Computed values

Ru, film, in (0001) orientation,, t ≈ 9 Å, outermost Ru atoms replaced with Pt; DFT-LDA; work function 5.79 eV